wurtzite AlN (P63mc), Ni on Al's site, charge -2, 1 unpaired electron | r2SCAN meta-GGA | off-center displacement of Ni 0.29 Å